Computed values

Task: estimate the PET-OMAD-S (machine-learned potential) result for Sc4CSeS2 in Imma (Imma order with 62% unlike pairs).
Answer: speed of sound (shear waves, polycrystal) 4.094 km/s and θD from elastic constants 529.2 K

Task: estimate the r²SCAN result for BaAg2HfSe4 in I222.
Answer: speed of sound (shear waves, polycrystal) 1.336 km/s and θD from elastic constants 146.5 K

Task: estimate the SevenNet-l3i5 (machine-learned potential) result for FeMnO₇Sr₃ in Cmmm.
Answer: speed of sound (shear waves, polycrystal) 3.239 km/s and θD from elastic constants 458.1 K

Q: What does PET-OMat-S (machine-learned potential) give for GaPd₂SbTi₂ in Ama2?
A: The speed of sound (shear waves, polycrystal) is 2.641 km/s and the θD from elastic constants is 330.6 K.

Q: What does HSE06 give for LaCoSiP in P4/nmm?
A: The speed of sound (shear waves, polycrystal) is 3.069 km/s and the θD from elastic constants is 381.8 K.

Task: estimate the MACE-MPA-0 (machine-learned potential) result for PbPd₆Sb in C2/m (C2/m order).
Answer: speed of sound (shear waves, polycrystal) 1.846 km/s and θD from elastic constants 239.9 K

Q: What does PBEsol give for Sc2InAlN4 in Cm?
A: The speed of sound (shear waves, polycrystal) is 4.927 km/s and the θD from elastic constants is 734.2 K.

Q: What does LDA give for AlBN₂ in P3m1?
A: The speed of sound (shear waves, polycrystal) is 6.814 km/s and the θD from elastic constants is 1127 K.

Q: What does PET-OMAD-S (machine-learned potential) give for Cu₂ScZn in Pm3̄m?
A: The speed of sound (shear waves, polycrystal) is 2.313 km/s and the θD from elastic constants is 318.3 K.

Task: estimate the SevenNet-0 (machine-learned potential) result for La₂SbSe in Imma.
Answer: speed of sound (shear waves, polycrystal) 1.815 km/s and θD from elastic constants 191.2 K

Task: estimate the HSE06 result for TiNbSb in P4/nmm.
Answer: speed of sound (shear waves, polycrystal) 3.377 km/s and θD from elastic constants 423.6 K

Task: estimate the r²SCAN result for Cd₃Cl₃Sb in Pm.
Answer: speed of sound (shear waves, polycrystal) 1.282 km/s and θD from elastic constants 132.6 K